Simulation summary

Within rev-vdW-DF2, the reaction Mo((CH3)3CN)2(N(CH3)2)2* → Mo((CH3)3CN)(N(CH3)2)2* + (CH3)3CN* on Mo(321) precovered with 3.0 N(CH3)2 per nm² (1.67 nm² cell) (remark: the saddle has no imaginary mode on a rigid slab) is found to have a breaking Mo-N bond distance at the TS of 2.57 Å, a Bader charge on the adsorbate in the transition state (net) of -2.06 e and a ZPE correction to the forward barrier of 0.08 eV.